At the PBEsol on HSE06 geometries level, an oxygen divacancy (v_O–v_O) in quartz (silicon(IV) oxide) [P3₂21] (charge -1, spin 1/2, about C2 symmetry, nucleus: O with 2 Si at 1.60 to 1.68 Å, 3.83 Å from the atom with the most spin, mean of 2 alike) shows an isotropic hyperfine interaction with the oxygen-17 nucleus of -49.7 MHz, an electron–nuclear dipolar coupling constant T for ¹⁷O (A∥ = A_iso + 2T) of -6.67 MHz, a nuclear quadrupole coupling constant of ¹⁷O of -4.66 MHz and a ∫(ρ↑ − ρ↓) dV over the atom's Voronoi cell of 0.050 electrons.